First-principles data

We ran r2SCAN on (101) cleavage of TiAl3 (titanium trialuminide) in I4/mmm, #139 (D0₂₂, 0.87 Å interlayer spacing across the cut, pure-Al outer layer on each face) (remark: r2SCAN probably overstates the clean faces' magnetism) and found that its rigid-body separation energy E_sep at a crack opening of 0.15 Å is 0.089 J/m², its rigid-body separation energy E_sep at a crack opening of 0.3 Å is 0.316 J/m², its rigid-body separation energy E_sep at a crack opening of 0.45 Å is 0.628 J/m², its rigid-body separation energy E_sep at a crack opening of 0.6 Å is 0.986 J/m², its rigid-body separation energy E_sep at a crack opening of 0.71 Å is 1.262 J/m² and its rigid-body separation energy E_sep at a crack opening of 0.8 Å is 1.489 J/m².
When (100) cleavage of CaF2 (calcium fluoride) in Fm-3m, #225 (fluorite type, cut sharing a single atomic layer between the two halves, F termination top and bottom) is calculated with r2SCAN (remark: this cut was chosen for its relaxed work, and a flat one may break fewer bonds), the rigid-body separation energy E_sep at a crack opening of 1.4 Å is 2.008 J/m², the rigid-body separation energy E_sep at a crack opening of 1.9 Å is 2.370 J/m², the rigid-body separation energy E_sep at a crack opening of 2.6 Å is 2.599 J/m², the rigid-body separation energy E_sep at a crack opening of 3.6 Å is 2.700 J/m² and the decohesion energy for complete rigid separation is 2.727 J/m².
We ran r2SCAN on cleavage through a sheet of P on N sites in the (10-10) plane of GaN in P63mc (wurtzite structure, 1.51 P per nm² or 1 per 4 primitive cells of the plane, neutral cell, cut between atomic planes 1.84 Å apart, with Ga and N outermost on both sides) and found that its rigid-body separation energy E_sep at a crack opening of 0.25 Å is 0.474 J/m², its rigid-body separation energy E_sep at a crack opening of 0.45 Å is 1.152 J/m², its rigid-body separation energy E_sep at a crack opening of 0.65 Å is 1.850 J/m², its rigid-body separation energy E_sep at a crack opening of 0.9 Å is 2.609 J/m², its rigid-body separation energy E_sep at a crack opening of 1.4 Å is 3.601 J/m² and its rigid-body separation energy E_sep at a crack opening of 2.2 Å is 4.221 J/m².
When (100) cleavage of HfC (hafnium carbide) in Fm-3m, #225 (hafnium and carbon in the top layer of each fracture surface, split between planes spaced 2.32 Å apart) is calculated with r2SCAN, the rigid-body separation energy E_sep at a crack opening of 1.4 Å is 3.090 J/m², the rigid-body separation energy E_sep at a crack opening of 1.9 Å is 3.530 J/m², the rigid-body separation energy E_sep at a crack opening of 2.6 Å is 3.787 J/m², the rigid-body separation energy E_sep at a crack opening of 3.6 Å is 3.898 J/m² and the decohesion energy for complete rigid separation is 3.931 J/m².
When decohesion at a (0001) layer of tantalum atoms substituting for cobalt in Co (cobalt) in P6_3/mmc, #194 (1 Ta per 4 primitive in-plane unit cells (planar density 4.78 × 10¹⁴ cm⁻²), electrically neutral cell, fracture plane between layers initially 1.98 Å apart) is calculated with PBEsol, the rigid-body separation energy E_sep at a crack opening of 2.2 Å is 4.821 J/m² and the decohesion energy for complete rigid separation is 5.216 J/m².
When decohesion at a (111) layer of rhenium atoms substituting for cobalt in CoSi2 (cobalt disilicide) in Fm-3m, #225 (CaF2-type structure, Re areal density 2.05 nm⁻² or 1 per 4 in-plane primitive cells, neutral supercell, cut between layers spaced 1.53 Å, Si outermost on both faces) is calculated with r2SCAN, the rigid-body separation energy E_sep at a crack opening of 0.25 Å is 0.393 J/m², the rigid-body separation energy E_sep at a crack opening of 0.45 Å is 0.960 J/m², the rigid-body separation energy E_sep at a crack opening of 0.65 Å is 1.524 J/m², the rigid-body separation energy E_sep at a crack opening of 0.9 Å is 2.113 J/m², the rigid-body separation energy E_sep at a crack opening of 1.4 Å is 2.824 J/m² and the rigid-body separation energy E_sep at a crack opening of 2.2 Å is 3.148 J/m².
We ran r2SCAN on (100) cleavage of RhSi (rhodium silicide) in P2_13, #198 (B20-type structure, d = 1.43 Å across the cleaved interlayer, both faces terminating in Rh and Si) and found that its rigid-body separation energy E_sep at a crack opening of 0.15 Å is 0.129 J/m², its rigid-body separation energy E_sep at a crack opening of 0.3 Å is 0.424 J/m², its rigid-body separation energy E_sep at a crack opening of 0.45 Å is 0.787 J/m², its rigid-body separation energy E_sep at a crack opening of 0.6 Å is 1.162 J/m², its rigid-body separation energy E_sep at a crack opening of 0.8 Å is 1.625 J/m² and its rigid-body separation energy E_sep at a crack opening of 1.05 Å is 2.102 J/m².
When cleavage on the (10-10) plane of Si in P63/mmc (hexagonal-diamond structure, cut between atomic planes 2.21 Å apart) is calculated with r2SCAN, the rigid-body separation energy E_sep at a crack opening of 0.15 Å is 0.102 J/m², the rigid-body separation energy E_sep at a crack opening of 0.3 Å is 0.345 J/m², the rigid-body separation energy E_sep at a crack opening of 0.45 Å is 0.661 J/m², the rigid-body separation energy E_sep at a crack opening of 0.6 Å is 1.010 J/m², the rigid-body separation energy E_sep at a crack opening of 0.8 Å is 1.475 J/m² and the rigid-body separation energy E_sep at a crack opening of 1.05 Å is 1.996 J/m².
When decohesion at a (100) layer of silver atoms substituting for molybdenum in Mo (molybdenum) in Im-3m, #229 (1 Ag per 4 primitive in-plane unit cells (planar density 2.52 × 10¹⁴ cm⁻²), electrically neutral cell, fracture plane between layers initially 1.58 Å apart) is calculated with r2SCAN (remark: r2SCAN probably overstates the clean faces' magnetism), the decohesion energy for complete rigid separation is 6.387 J/m².
We ran r2SCAN on (100) cleavage of Pt3Ti in Pm-3m, #221 (L1₂ structure, cleaved between planes 1.96 Å apart, mixed Pt–Ti termination on one face and pure Pt on the other) and found that its rigid-body separation energy E_sep at a crack opening of 0.15 Å is 0.146 J/m², its rigid-body separation energy E_sep at a crack opening of 0.3 Å is 0.504 J/m², its rigid-body separation energy E_sep at a crack opening of 0.45 Å is 0.978 J/m², its rigid-body separation energy E_sep at a crack opening of 0.6 Å is 1.497 J/m², its rigid-body separation energy E_sep at a crack opening of 0.8 Å is 2.179 J/m² and its rigid-body separation energy E_sep at a crack opening of 1.05 Å is 2.925 J/m².
We ran r2SCAN on (100) cleavage of Cu3Au in Pm-3m, #221 (L12, cleavage-plane spacing 1.87 Å, Cu-terminated on one side and Cu+Au-terminated on the other) and found that its rigid-body separation energy E_sep at a crack opening of 1.05 Å is 1.781 J/m², its rigid-body separation energy E_sep at a crack opening of 1.4 Å is 2.249 J/m², its rigid-body separation energy E_sep at a crack opening of 1.9 Å is 2.665 J/m², its rigid-body separation energy E_sep at a crack opening of 2.6 Å is 2.943 J/m², its rigid-body separation energy E_sep at a crack opening of 3.6 Å is 3.076 J/m² and its decohesion energy for complete rigid separation is 3.110 J/m².
When decohesion at a (001) layer of cobalt atoms substituting for molybdenum in MoSi2 (molybdenum disilicide) in I4/mmm, #139 (C11b structure, Co sheet of 2.44 nm⁻² or 1 per 4 primitive surface cells, uncharged cell, fracture plane between atomic layers spaced 1.33 Å, Si outermost on each face) is calculated with r2SCAN, the rigid-body separation energy E_sep at a crack opening of 0.25 Å is 0.384 J/m², the rigid-body separation energy E_sep at a crack opening of 0.45 Å is 0.990 J/m², the rigid-body separation energy E_sep at a crack opening of 0.55 Å is 1.322 J/m², the rigid-body separation energy E_sep at a crack opening of 0.65 Å is 1.653 J/m², the rigid-body separation energy E_sep at a crack opening of 0.9 Å is 2.421 J/m² and the rigid-body separation energy E_sep at a crack opening of 1.4 Å is 3.516 J/m².
We ran r2SCAN on cleavage through a sheet of interstitial N in the (100) plane of Cu in Fm-3m (3.92 N per nm² or 1 per 4 primitive cells of the plane, neutral cell, cut between atomic planes 1.79 Å apart) and found that its decohesion energy for complete rigid separation is 2.582 J/m².
When (100) cleavage of RuTi in Pm-3m, #221 (interlayer spacing 1.53 Å at the cut, Ti termination on one face and Ru on the other) is calculated with r2SCAN (remark: r2SCAN probably overstates the clean faces' magnetism), the rigid-body separation energy E_sep at a crack opening of 0.15 Å is 0.178 J/m², the rigid-body separation energy E_sep at a crack opening of 0.3 Å is 0.623 J/m², the rigid-body separation energy E_sep at a crack opening of 0.45 Å is 1.214 J/m², the rigid-body separation energy E_sep at a crack opening of 0.6 Å is 1.861 J/m², the rigid-body separation energy E_sep at a crack opening of 0.8 Å is 2.717 J/m² and the rigid-body separation energy E_sep at a crack opening of 1.05 Å is 3.645 J/m².
We ran r2SCAN on (010) cleavage of HfO2 (hafnium oxide) in Pca2_1, #29 (polar orthorhombic structure, axes b < c < a, cut between atomic planes 0.71 Å apart, with O outermost on both sides) and found that its rigid-body separation energy E_sep at a crack opening of 1.4 Å is 4.694 J/m², its rigid-body separation energy E_sep at a crack opening of 1.9 Å is 5.323 J/m², its rigid-body separation energy E_sep at a crack opening of 2.6 Å is 5.677 J/m², its rigid-body separation energy E_sep at a crack opening of 3.6 Å is 5.824 J/m² and its decohesion energy for complete rigid separation is 5.861 J/m².
When decohesion at a (0001) layer of indium atoms substituting for ruthenium in Ru (ruthenium) in P6_3/mmc, #194 (1 In per 4 primitive in-plane unit cells (planar density 3.95 × 10¹⁴ cm⁻²), electrically neutral cell, fracture plane between layers initially 2.13 Å apart) is calculated with r2SCAN (remark: r2SCAN probably overstates the clean faces' magnetism), the rigid-body separation energy E_sep at a crack opening of 2.2 Å is 4.335 J/m² and the decohesion energy for complete rigid separation is 4.733 J/m².